Relaxed structures from a DFT study of C on P's site next to C on P's site in InP (F-43m)

They can include metastable forms, forms that only their symmetry keeps from distorting, and reference structures, such as a clean host or a free molecule. Many lattices were held, and may come from another functional. Learned potentials proposed many of the starting structures, and made any amorphous part.

A supercell with the defect (2 C, 108 In and 106 P atoms, charge +1, net moment 1 μB), relaxed in HSE06:
216
Lattice="0 0 17.7201 0 17.7203 0 -17.7203 0 0" pbc="T T T"
In -11.819 5.921 -0.001
In -5.891 5.902 0.001
In -0.003 5.907 0.003
In -14.779 8.878 0.002
In -8.853 8.858 0.003
In -2.944 8.88 0.015
In -11.816 11.804 0.005
In -5.899 11.817 0.006
In -8.872 14.766 -0.002
In -2.996 14.915 0.12
In -17.652 17.514 0.206
P -4.455 1.471 1.448
P -16.214 1.482 1.492
P -10.335 1.485 1.474
P -13.289 4.438 1.479
P -7.384 4.439 1.476
P -1.478 4.423 1.473
P -16.249 7.389 1.477
P -10.349 7.402 1.483
P -4.419 7.393 1.479
P -7.377 10.346 1.486
P -13.335 10.372 1.49
P -1.443 10.379 1.49
P -10.345 13.289 1.476
P -4.419 13.315 1.525
P -16.286 13.387 1.461
P -7.397 16.244 1.476
P -13.287 16.253 1.467
In -0.037 15.335 2.384
In -3.003 17.608 2.813
In -0.002 2.942 2.943
In -2.953 5.9 2.947
In -2.953 11.804 2.948
In -14.824 11.883 2.946
In -11.82 14.776 2.944
In -14.723 0.032 2.973
In -8.872 0.001 2.954
In -11.8 2.971 2.952
In -5.916 2.955 2.956
In -14.776 5.904 2.953
In -8.858 5.927 2.953
In -11.848 8.876 2.952
In -5.891 8.871 2.952
In -0.001 8.853 2.958
In -8.881 11.807 2.952
In -5.963 14.75 2.969
C -1.318 13.944 3.777
P -1.513 1.391 4.321
P -16.285 16.259 4.333
P -13.259 1.5 4.446
P -7.381 1.466 4.429
P -16.254 4.42 4.426
P -10.327 4.446 4.434
P -4.431 4.424 4.422
P -13.318 7.396 4.433
P -7.368 7.398 4.433
P -1.478 7.375 4.428
P -10.354 10.334 4.432
P -16.291 10.379 4.424
P -13.3 13.301 4.42
P -7.414 13.275 4.445
P -10.345 16.244 4.431
P -4.42 16.193 4.406
P -4.401 10.355 4.455
C -1.511 13.065 4.655
In -17.708 0.01 5.844
In -14.823 14.774 5.837
In -2.952 2.907 5.851
In -14.767 2.957 5.907
In -8.863 2.95 5.909
In -11.824 5.917 5.904
In -5.909 5.898 5.907
In -0.003 5.895 5.907
In -2.953 8.827 5.919
In -14.8 8.881 5.905
In -8.866 8.862 5.905
In -11.83 11.817 5.903
In -5.924 11.811 5.909
In -8.882 14.768 5.913
In -2.952 14.771 5.917
In -11.816 17.715 5.917
In -5.9 17.715 5.903
In -0.063 11.767 5.953
P -16.291 13.296 7.341
P -13.334 16.23 7.348
P -1.443 16.231 7.342
P -16.26 1.474 7.361
P -10.335 1.47 7.389
P -4.42 1.465 7.369
P -13.293 4.434 7.384
P -7.382 4.423 7.386
P -1.491 4.399 7.353
P -16.254 7.381 7.381
P -10.341 7.387 7.382
P -4.437 7.368 7.392
P -13.308 10.341 7.379
P -7.385 10.333 7.388
P -1.505 10.298 7.422
P -10.354 13.289 7.386
P -4.401 13.265 7.365
P -7.377 16.234 7.374
In -14.8 11.815 8.839
In -11.848 14.768 8.844
In -5.891 14.768 8.849
In -14.779 17.718 8.842
In -2.944 17.705 8.84
In -5.899 2.947 8.858
In -0.005 2.95 8.851
In -11.818 2.952 8.86
In -14.771 5.907 8.861
In -8.864 5.905 8.859
In -2.952 5.884 8.858
In 0.001 8.83 8.89
In -11.822 8.863 8.857
In -5.91 8.854 8.866
In -8.866 11.815 8.859
In -2.953 11.801 8.893
In -0.001 14.762 8.867
In -8.853 17.717 8.862
P -13.306 1.474 10.326
P -7.372 1.471 10.339
P -1.477 1.464 10.325
P -16.255 4.427 10.333
P -10.34 4.429 10.336
P -4.424 4.418 10.344
P -13.296 7.385 10.335
P -7.386 7.379 10.341
P -16.254 10.339 10.339
P -10.341 10.338 10.333
P -13.318 13.287 10.324
P -7.368 13.288 10.322
P -1.478 13.292 10.345
P -16.249 16.243 10.331
P -10.349 16.237 10.318
P -4.419 16.241 10.328
P -1.485 7.357 10.363
P -4.437 10.328 10.352
In -11.819 0.001 11.799
In -5.891 -0.001 11.818
In -2.946 2.942 11.822
In -14.777 2.953 11.812
In -8.856 2.955 11.809
In -11.817 5.908 11.812
In -5.903 5.905 11.815
In -0.008 5.873 11.848
In -14.771 8.859 11.813
In -8.864 8.861 11.815
In -2.952 8.862 11.836
In -11.824 11.816 11.803
In -5.909 11.813 11.823
In -0.003 11.814 11.825
In -14.776 14.767 11.816
In -8.858 14.767 11.793
In -2.953 14.773 11.821
In -0.003 17.717 11.814
P -16.25 1.47 13.295
P -10.344 1.48 13.276
P -4.411 1.466 13.311
P -13.3 4.434 13.286
P -7.379 4.43 13.29
P -1.465 4.376 13.344
P -16.255 7.387 13.293
P -10.34 7.384 13.291
P -4.424 7.376 13.302
P -13.293 10.337 13.286
P -7.382 10.334 13.297
P -1.491 10.368 13.321
P -16.254 13.294 13.301
P -10.327 13.286 13.274
P -4.431 13.298 13.296
P -13.289 16.241 13.282
P -7.384 16.244 13.281
P -1.478 16.247 13.297
In -11.8 14.768 14.749
In -14.759 0.007 14.762
In -8.868 0.003 14.751
In -2.927 0.003 14.801
In -0.001 2.873 14.847
In -11.813 2.961 14.759
In -5.901 2.955 14.765
In -14.777 5.908 14.767
In -8.856 5.911 14.765
In -2.946 5.898 14.778
In -11.818 8.861 14.767
In -5.899 8.862 14.773
In -0.005 8.869 14.77
In -14.767 11.813 14.763
In -8.863 11.811 14.77
In -2.952 11.87 14.813
In -5.916 14.764 14.765
In -0.003 14.776 14.779
P -13.282 1.482 16.238
P -7.408 1.495 16.225
P -16.25 4.425 16.25
P -10.344 4.444 16.24
P -13.306 7.394 16.246
P -7.372 7.381 16.249
P -10.335 10.331 16.25
P -16.26 10.359 16.246
P -13.259 13.274 16.22
P -16.215 16.228 16.238
P -10.335 16.246 16.234
P -4.454 16.27 16.25
P -4.411 4.409 16.254
P -1.477 7.395 16.256
P -4.42 10.351 16.255
P -7.381 13.291 16.254
P -1.515 13.401 16.33
P -1.416 1.33 16.389
In -11.808 0.004 17.716
In -5.955 0.018 17.701
In -2.925 2.919 17.716
In -14.758 2.958 17.712
In -8.868 2.969 17.717
In -17.709 11.877 17.709
In -14.723 14.747 17.688
